Compound	System	Theory	Remark	Co-adsorption energy of both molecules before reaction (negative if bound) [eV]	Reaction energy (from the separated reactants to the separated products) [eV]	Reaction energy (from the separated reactants to the adsorbed products, before desorption) [eV]
bare α-quartz SiO2(0001), closed by siloxane bridges	etch step (*O)4Si + HF(g) + HF(g) → (*O)3SiF + *OH + HF(g) (HF breaking the Si-O back bond, with a second HF as the proton's relay), 1.44 nm² surface cell	rev-vdW-DF2//r2SCAN+rVV10	not checked against measurements	-0.62	-1.03	-0.69